Simulation summary

Al diffusion along the Σ13 (31-40)[0001] symmetric tilt grain boundary in hcp Ru by RPBE (remark: the same calculation in r2SCAN missed its lab check) -> migration energy of the Al–vacancy pair on Ru sites along [0001] 1.46 eV, migration energy of the Al–vacancy pair on Ru sites along [57̄20] 1.55 eV, barrier to aluminum migration by an interstitial or interstitialcy mechanism along [0001] 1.24 eV, barrier to aluminum migration by an interstitial or interstitialcy mechanism along [57̄20] 2.01 eV
surface reaction H₂O₂_ads → OOH_ads + H_ads on Ir(111) with 7.8 × 10¹⁴ cm⁻² of preadsorbed Cl, 1.03 nm² cell by optB88-vdW//rev-vdW-DF2 (remark: the same calculation in rev-vdW-DF2 missed its lab check on clean surfaces' barriers; the layer rearranges into a higher form than its reference, and a lower one may exist; the search may have missed a lower arrangement of the layer; a reactant or product has no intact minimum) -> transition-state energy relative to the adsorbed reactant 1.01 eV, energy of the activated complex relative to the reactant in the gas phase 0.35 eV, change in apparent activation energy relative to the clean surface, both measured from the gas phase 0.43 eV
α-cristobalite SiO₂(101) with 4.9 Q³ silanols/nm², C atom (in C13H17HfO; bonded to H, 2 C and Hf; one of 8 alike) of the adsorbed product of the step O-H* + Hf(MeCp)2Me(OMe) → O-Hf(MeCp)2(OMe)* + CH4, coverage 0.61 per nm² by r2SCAN ΔSCF on r2SCAN+rVV10 geometries (remark: not checked against measurements; the product may have lower forms) -> core-level C 1s binding-energy shift (relative to C bonded to H, 2 C and Hf in gaseous Hf(MeCp)2Me(OMe), a mean over 4 such atoms) 0.35 eV, initial-state part of the C 1s shift (relative to C bonded to H, 2 C and Hf in gaseous Hf(MeCp)2Me(OMe), a mean over 4 such atoms) 0.89 eV, final-state (screening) part of the C 1s shift (relative to C bonded to H, 2 C and Hf in gaseous Hf(MeCp)2Me(OMe), a mean over 4 such atoms) -0.54 eV
reaction HF + SiF₃(CH₂OH) → CH₃OH + SiF₄ in aqueous solution, undissociated molecules at 1 mol/L in pure water, no explicit solvent by PBE0-D3(BJ)/SMD//B3LYP-D4 (remark: checked against only a few measurements; the continuum hydrates HF too weakly) -> reaction Gibbs energy ΔrG at 25 °C -116.5 kJ mol⁻¹
theta-phase CuAl₂, (112)[11̄0] symmetric tilt GB, Mo on Cu site, one solute atom per 0.83 nm² by RPBE (remark: not checked against measurements) -> minimum segregation energy over all sites, relative to a substitutional site in bulk CuAl₂ (negative if bound) -0.84 eV
a-GaZnO (Ga:Zn = 1:5), O atom (bonded to 1 Ga and 3 Zn; 3.08 Å from the defect) at an O vacancy holding one H (charge +1; as H on metal; the missing O was bonded to 4 Zn; nearest metals Zn at 1.9 Å, Zn at 2.0 Å, Zn at 2.0 Å, Zn at 2.4 Å and Zn at 3.1 Å) by LAK on r2SCAN geometries (remark: such values missed their lab check; a learned potential made the glass) -> C_Q(¹⁷O) 5.04 MHz
tetragonal GeO₂, Sb–Si defect pair (Sb_Ge–Si_Ge), charge +1 by r²SCAN (remark: such values missed their lab check) -> initial-state O 1s core-level binding-energy shift relative to the perfect crystal, averaged over 2 atoms 1.2 Å from the defect center 0.64 eV, initial-state O 1s core-level binding-energy shift relative to the perfect crystal, averaged over 2 atoms 2.3 Å from the defect center 0.17 eV, initial-state O 1s core-level binding-energy shift relative to the perfect crystal, averaged over 2 atoms 2.5 Å from the defect center 0.80 eV, initial-state O 1s core-level binding-energy shift relative to the perfect crystal, averaged over 2 atoms 3.0 Å from the defect center 0.23 eV, initial-state O 1s core-level binding-energy shift relative to the perfect crystal, averaged over 2 atoms 3.2 Å from the defect center 0.70 eV, initial-state O 1s core-level binding-energy shift relative to the perfect crystal, averaged over 3 atoms 3.6 Å from the defect center 0.37 eV
reaction of 2 RuH₂(PF₃)₄, 3 SiCl₄ and 4 H₂, all gaseous, to give solid Ru₂Si₃ plus 8 PF₃ and 12 HCl in the gas phase by CCSD(T) with measured sublimation enthalpies and rev-vdW-DF2's formation energy of the solid -> change in enthalpy on reaction, ΔH, at 298 K 10.16 eV
N-incorporated SiO₂ on 4H-SiC(112̄0), C atom (bonded to 1 C at 1.65 Å and 3 Si at 1.92 to 1.94 Å; bonded to the added C; 7.0 Å into the 4H-SiC from the other interface) at C on Si's site (charge 0; 6.8 Å into the 4H-SiC from the interface) in a stack by HSE (remark: one small model of the interface) -> IAO atomic charge of carbon in the electronic ground state -0.76 e
GaAs (gallium arsenide), Au-on-Ga substitution (Au_Ga), charge 0, spin 1, about C3v symmetry, nucleus: Ga with 4 As at 2.45 to 2.47 Å, 3.99 Å from the atom with the most spin, mean of 6 alike by r2SCAN on HSE06 geometries (remark: the ground state is unsure; sensitive to the k-mesh) -> Voronoi spin population of the atom 0.017 electrons
Bi adatom on Zn(0001) by r2SCAN+rVV10 (remark: this method missed its lab check on metal adatoms) -> adatom adsorption energy, E_ads = E(slab+atom) − E(slab) − E(atom) -1.958 eV
cubic Y2O3 (Ia-3), Sn on Y's site, charge -2, spin 1/2, on the Y site with 6 O at a mean 2.28 Å, about C3 symmetry, nucleus: Y with 6 O at 2.21 to 2.36 Å, 3.56 Å from the atom with the most spin, mean of 3 alike by DD-PBE0 on HSE06 geometries (remark: this charge is never the stable one) -> Voronoi spin population of the atom 0.062 electrons
GaSb (gallium antimonide), Pt-on-Ga substitution (Pt_Ga), with the pure elements as reservoirs by HSE (remark: an unsure finite-size correction; a hybrid suits this metal reservoir poorly; not checked against measurements) -> defect formation energy E^f for a mid-gap Fermi level 0.93 eV, favoured charge state with the Fermi energy at the middle of the band gap -1 e, formation energy at the VBM for charge state 0 1.04 eV, formation energy at the VBM for charge state -1 1.37 eV, formation energy at the VBM for charge state -2 2.09 eV
wurtzite AlN (P63mc), Li on Al's site, charge +1, spin 3/2, about C3v symmetry, nucleus: Al with 4 N at 1.87 to 1.91 Å, 3.14 Å from the atom with the most spin, mean of 3 alike by r2SCAN on HSE06 geometries (remark: the isotropic part lacks core polarization) -> isotropic component of the aluminum-27 hyperfine interaction -2.96 MHz, b(²⁷Al) = (A∥ − A_iso)/2 0.38 MHz
S_N-doped cubic BN (F-43m) at 1.56% N-site occupancy (1.3×10^21 cm^-3), periodic array of neutral dopants, at the undoped r2SCAN lattice by r²SCAN (remark: not checked against measurements) -> ⟨Δa/a⟩ expected on full cell relaxation 0.438 %, dopant-induced linear strain normalized to dopant density 3.30 Å3, calculated change in Eg due only to the lattice strain from the dopants -0.017 eV
the gas-phase protolysis MoOF4 + CH3CH(CH3)OH → MoO(CH3CH(CH3)O)F3 + HF by ωB97M-V//ωB97X-D3(BJ) -> ratio of the Eckart tunneling-corrected to the uncorrected rate constant for the highest TS at 100 °C 0.90, ratio of the Eckart tunneling-corrected to the uncorrected rate constant for the highest TS at 200 °C 0.91, ratio of the Eckart tunneling-corrected to the uncorrected rate constant for the highest TS at 300 °C 0.92, ratio of the Eckart tunneling-corrected to the uncorrected rate constant for the highest TS at 400 °C 0.92
baddeleyite (ZrO₂), La–Sc defect pair (La_Zr–Sc_Zr), charge -1, spin 1/2, about C1 symmetry, nucleus: Sc with 7 O at 2.03 to 2.66 Å, part of the defect, 2.04 Å from the atom with the most spin by DD-PBE0 on HSE06 geometries (remark: not checked against measurements; this charge is never the stable one) -> eQV_zz/h at the ⁴⁵Sc nucleus 12.8 MHz
4H-SiC, C–C defect pair (Cᵢ–Cᵢ), net spin 0 μB at charge +2 and 1 μB at charge +1 by HSE (remark: such values missed their lab check) -> lattice relaxation energy in charge state +2, starting from the relaxed structure of charge state +1 0.49 eV, Huang–Rhys factor on the q = +2 potential energy surface, starting from the q = +1 structure 6.4, effective phonon energy ħΩ in charge state +2, along the +2/+1 configuration coordinate 72 meV, lattice relaxation energy in charge state +1, starting from the relaxed structure of charge state +2 0.64 eV, Huang–Rhys factor on the q = +1 potential energy surface, starting from the q = +2 structure 6.9, effective phonon energy ħΩ in charge state +1, along the +2/+1 configuration coordinate 89 meV
zircon-type HfSiO₄, interstitial W (Wᵢ) by r²SCAN (remark: this charge state isn't settled) -> nearest-neighbour W–O distance, charge state +4 1.78 Å
bare Au(111) surface, ordered monolayer of the phosphonic acid C11H26NO3P (R-PO(OH)2 → RPO3H* + ½ H2, R = 11-aminoundecyl), 3.43 molecules per nm², 1 per cell by rev-vdW-DF2 (remark: this kind of calculation missed its lab check; such tilts were far too large; without the herringbone reconstruction) -> chain tilt angle from the surface normal 53 degrees
the reaction cyclo[CH(O)CHCH2CH2CHCH]* + O* → cyclo[CH(O)CHCHCH2CHCH]* + OH* on Rh(100) by rev-vdW-DF2 (remark: not checked against measurements) -> ΔE_rxn (species adsorbed separately) -0.53 eV
tetragonal rutile SnO₂, Al–Ga defect pair (Al_Sn–Ga_Sn), in its lowest form at each charge by DD-r2SCAN (remark: the pair may not be bound; not checked against measurements) -> (2−/−) defect level above the top of the valence band 2.21 eV, pressure coefficient of ε(-1/-2) − EV 0 meV/GPa, pressure coefficient of EC − ε(-1/-2) 54 meV/GPa
Si–Ge bond oxidation in Si(GeH₃)(SiH₃)(OH)-GeH₃ (SiGe cluster model) by aqueous H₂O₂, 3 further explicit waters, etchant at 1 mol/L, multistep oxidation by LC-ωPBE-D3(BJ)/SMD//B3LYP-D4 (remark: this method missed its lab check; in ωB97M-V/SMD it lies below a neighboring minimum, so is no barrier from that side) -> Gibbs free energy difference ΔG at 25 °C of transition state 1 (Si-O formation accompanied by H transfer) with respect to the sum of the isolated reactants 76.1 kJ mol⁻¹
bare Cu(100) surface, ordered monolayer of the alcohol C10H5F17O (R-OH → RO* + ½ H2, R = 1H,1H,2H,2H-perfluorodecyl) by rev-vdW-DF2 (remark: not checked against measurements; a small difference, which magnifies errors) -> differential reaction energy per molecule from 2.25 to 2.63 molecules/nm² (negative = favorable) -1.1 eV, differential reaction energy per molecule from 2.63 to 3.16 molecules/nm² (negative = favorable) -0.9 eV
CH₃ on CH₂CHCH₂-precovered Mo(321) (2.7 CH₂CHCH₂/nm²), 1.11 nm² cell by optB88-vdW//rev-vdW-DF2 (remark: the same calculation in rev-vdW-DF2 missed its lab check on clean surfaces) -> Ead (negative = bound) -2.39 eV, change in adsorbate binding energy from the clean surface (positive = weakened, negative = strengthened) 0.37 eV
β-Si₃N₄, C–H defect pair (C_N–Hᵢ), on the N site with 3 Si neighbours at a mean 1.74 Å, net spin 1 μB at charge -1 and 0 μB at charge -2, in a metastable form at charge -2 by HISS (remark: one charge is never the lowest (negative U); the pair isn't bound at some charges; this method missed its lab check) -> (2−/−) defect level above the top of the valence band 6.08 eV, (2−/−) defect level below the bottom of the conduction band 0.55 eV
loss of CH₃C(CH₂)CH₃ from adsorbed Zr(CH₃C(CH₂)CH₃)Br₃, giving ZrBr₃* + CH₃C(CH₂)CH₃* on Al-terminated D023-ZrAl₃(110) by RPBE//rev-vdW-DF2 (remark: close to its periodic image, so may depend on the cell's size) -> transition-state energy relative to the adsorbed reactant 0.99 eV
P at an Ti site in a-TiSi, mean over sites by r²SCAN (remark: not checked against measurements; a learned potential made the glass; some hops don't start from their lowest state; some hops differ from the host atom's; sites were chosen for an easy hop of the host's atom) -> binding energy with an adjacent titanium vacancy, positive when binding is favorable -0.39 eV
unfunctionalized GaN(101̄0), ordered monolayer of the phosphonic acid C12H27O3P (R-PO(OH)2 → RPO3H* + H*, R = dodecyl, H* on a surface anion) by r2SCAN+rVV10 on rev-vdW-DF2 geometries (remark: not checked against measurements; a small difference, which magnifies errors; at one density or more, protons moved, so the layer isn't quite the equation's product) -> differential reaction energy per molecule from 2.43 to 3.04 molecules/nm² (negative = favorable) -6.8 eV, differential reaction energy per molecule from 3.04 to 4.06 molecules/nm² (negative = favorable) -2.8 eV
an extra N atom in amorphous TiN, in one cell, at the highest saddle of the easiest endless path, with nearby atoms N 1.40, Ti 2.01, Ti 2.04, Ti 2.54 Å away by r²SCAN (remark: a learned potential made the glass; no mode is imaginary here, as the unstable one also moves the host) -> frequency of the lowest of three localized N vibrations with the host held fixed 286 cm-1, frozen-host N vibrational frequency ν2 (second of three in ascending order) 393 cm-1, ν_max of the three N modes (host fixed) 728 cm-1
Si₂CN₄ (Aea2, #41), H-on-N substitution (H_N), on the 8b site with 1 C neighbours at a mean 1.21 Å by DD-RSH-CAM (remark: a charge may not be stable; the carriers may be the host's own) -> no-phonon line energy for hole trapping by the defect in charge state -3 7.14 eV, E_rel (h⁺ capture at q = -3) 2.08 eV, peak emission energy Eem for hole capture at charge -3 (if radiative) 5.07 eV, spectral width of the emission at room temperature (h⁺ capture, initial q = -3) 1.05 eV
gas-phase protolysis SiH(N(CH3)2)(OH)2 + H2O → Si(N(CH3)2)(OH)3 + H2 by PBE0-D3(BJ)//ωB97X-D3(BJ) -> ΔHr(T = 298 K) -101.5 kJ mol⁻¹